DFT results

Zirconium replacing gallium adjacent to beryllium replacing gallium (Zr$_\text{Ga}$–Be$_\text{Ga}$) in β-gallia in C2/m, no. 12 (net charge 0, Ga site (CN = 4) + Ga site (CN = 6), symmetry C1) was studied in RPBE at r²SCAN's lattice, where its mean separation of the defect's beryllium atom from 2 neighbouring oxygen atoms equals 1.649 Å.